* WSiO5 (C2/c): r²SCAN bulk modulus K 84 GPa
* CuMnFeS4 (P4122): r²SCAN bulk modulus K 87 GPa
* YAsS (Pnma): r²SCAN bulk modulus K 88 GPa
* NbMnRu2 (Fm-3m): r²SCAN bulk modulus K 225 GPa
* La3Zn2Sn2 (Immm): r²SCAN bulk modulus K 58 GPa
* Pd4Zn (R-3m): r²SCAN bulk modulus K 171 GPa
* InTi3N2 (P6_3/mmc): r²SCAN bulk modulus K 179 GPa
* RhTa3S6 (P6_322): r²SCAN bulk modulus K 110 GPa
* MnUSe3 (Cmcm): r²SCAN bulk modulus K 72 GPa
* C5H5N2NaO4 (P-1): r2SCAN+rVV10 bulk modulus K 22 GPa
* Sr5Ca3Mn5Ti3O24 (P1): r2SCAN+U bulk modulus K 186 GPa
* RhIrZn2 (Cm): r²SCAN bulk modulus K 201 GPa
* ZrPd5Sn (P4/mmm): r²SCAN bulk modulus K 154 GPa
* SrNiGeN (P4/nmm): r²SCAN bulk modulus K 104 GPa
* TiTa2Nb6 (C2/m): r²SCAN bulk modulus K 173 GPa
* Y12Co5Sb (Immm): r²SCAN bulk modulus K 57 GPa